First-principles data

ScBi2Se2S2Cl in Cm / PBEsol / ΔHf: -0.94 eV/atom